Computed values

Compound	System	Functional	Remark	Result
pristine Cu(111)	Ga atom (bonded to 3 F, and to Cu of the surface) of intact adsorbed GaF3, surface coverage 1.14 nm⁻²	r²SCAN ΔSCF on r²SCAN+rVV10 geometries	its lab check passed, but had no case like this; its calibration, in a metal, may not carry over	Ga 2p3/2 core-level binding energy (CLBE, Fermi-level reference, aligned to one measured peak) 1116.25 eV
pristine Al(111)	Ga atom (in C4H10Ga; bonded to 2 C, and to 3 Al of the surface) of reacted GaEt3 (split into C4H10Ga (on Al) and C2H5 (on Al)), surface coverage 0.91 nm⁻²	r²SCAN ΔSCF on r²SCAN+rVV10 geometries	its lab check passed, but had no case like this; its calibration, in a metal, may not carry over; other products may be lower	Ga 2p3/2 core-level binding energy (CLBE, Fermi-level reference, aligned to one measured peak) 1116.10 eV
bare GaN(10-10)	surface Ga atom (bonded to 3 N, and to O of the adsorbate; level with the adsorbate-free surface's top heavy atom; one of 2 alike) beside reacted HCOOH (split into CHO2 (on Ga) and H (on N)), coverage 1.01 per nm²	r²SCAN ΔSCF on r²SCAN+rVV10 geometries	its lab check passed, but had no case like this; its calibration, in a metal, may not carry over; other products may be lower	Ga 2p3/2 core-level binding energy (CLBE, from the surface's pre-adsorption vacuum level, aligned to one measured peak) 1121.81 eV
fluorinated β-Ga2O3(010) bearing 2.9 terminal and 8.7 bridging F per square nanometre	surface Ga atom (bonded to 2 O and 2 F, and to Cl of the adsorbate; 1.2 Å below the adsorbate-free surface's top heavy atom) beside reacted HfCl4 (split into Cl3Hf (on F and Ga) and Cl (on Ga)), surface coverage 0.73 nm⁻²	HSE06 ΔSCF on r²SCAN+rVV10 geometries	its lab check passed, but had no case like this; the surface is metastable, as it has a lower form; its calibration, in a metal, may not carry over; other products may be lower	Ga 2p3/2 core-level binding energy (CLBE, from the surface's pre-adsorption vacuum level, aligned to one measured peak) 1125.30 eV
(101) face of alpha-cristobalite SiO2 carrying 4.9 hydroxyls per square nanometre as single silanols	Ga atom (bonded to 3 C, and to O of the surface) of intact adsorbed Ga(tBu)3, surface coverage 0.61 nm⁻²	r²SCAN ΔSCF on r²SCAN+rVV10 geometries	its lab check passed, but had no case like this; its calibration, in a metal, may not carry over	Ga 2p3/2 core-level binding energy (CLBE, from the surface's pre-adsorption vacuum level, aligned to one measured peak) 1121.43 eV
clean, distorted cubic TaN(100) surface	Ga atom (in Cl2Ga; bonded to 2 Cl, and to Ta of the surface) of reacted GaCl3 (split into Cl2Ga (on Ta) and Cl (on Ta)), surface coverage 0.65 nm⁻²	r²SCAN ΔSCF on r²SCAN+rVV10 geometries	its lab check passed, but had no case like this; the thin slab distorts; the surface is metastable, as it has a lower form; the slab is probably too thin, so it may be 0.4 eV off; its calibration, in a metal, may not carry over; other products may be lower	Ga 2p3/2 core-level binding energy (CLBE, Fermi-level reference, aligned to one measured peak) 1116.96 eV
(0001) surface of AlN with three fluorine atoms for every four outermost aluminum atoms	Ga atom (bonded to 3 C, and to F of the surface) of intact adsorbed GaMe3, surface coverage 1.00 nm⁻²	r²SCAN ΔSCF on r²SCAN+rVV10 geometries	its lab check passed, but had no case like this; the slab has an unscreened polarization field; the slab's own field lowers the top's lines by roughly 0.55 eV against the substrate's; its calibration, in a metal, may not carry over; at best metastable, as a reacted form is lower; a bond of the surface opens	Ga 2p3/2 core-level binding energy (CLBE, from the surface's pre-adsorption vacuum level, aligned to one measured peak) 1123.75 eV
bare GaAs(110)	surface Ga atom (bonded to 3 As, and to N of the adsorbate; 0.2 Å below the adsorbate-free surface's top heavy atom) beside intact adsorbed SiH(NMe2)3, coverage 0.74 per nm²	r²SCAN ΔSCF on r²SCAN+rVV10 geometries	its lab check passed, but had no case like this; its calibration, in a metal, may not carry over	Ga 2p3/2 core-level binding energy (CLBE, from the surface's pre-adsorption vacuum level, aligned to one measured peak) 1121.90 eV
clean (10-10) surface of wurtzite ZnO	Ga atom (in C2H6Ga; bonded to 2 C, and to 2 O of the surface) of the adsorbed product of the step GaMe3 → GaMe2* + Me*, surface coverage 0.75 nm⁻²	HSE06 ΔSCF on r²SCAN+rVV10 geometries	its lab check passed, but had no case like this; its calibration, in a metal, may not carry over; the product may have lower forms	Ga 2p3/2 core-level binding energy (CLBE, from the surface's pre-adsorption vacuum level, aligned to one measured peak) 1122.33 eV
Al2O3 (amorphous, 7.2 surface F per nm²)	Ga atom (bonded to 3 C, and to O of the surface) of intact adsorbed GaEt3, surface coverage 0.90 nm⁻²	HSE06 ΔSCF on r²SCAN+rVV10 geometries	its lab check passed, but had no case like this; one small patch, and a learned potential made the glass; the surface is metastable, as it has a lower form; its calibration, in a metal, may not carry over; a bond of the surface opens	Ga 2p3/2 core-level binding energy (CLBE, from the surface's pre-adsorption vacuum level, aligned to one measured peak) 1123.94 eV
OH-terminated m-HfO2(-111) (terminal OH: 2.3 nm⁻², bridging OH: 2.3 nm⁻²)	Ga atom (bonded to 3 Cl, and to O of the surface) of intact adsorbed GaCl3, surface coverage 0.76 nm⁻²	PBEsol ΔSCF on r²SCAN+rVV10 geometries	its lab check passed, but had no case like this; its calibration, in a metal, may not carry over	Ga 2p3/2 core-level binding energy (CLBE, from the surface's pre-adsorption vacuum level, aligned to one measured peak) 1123.33 eV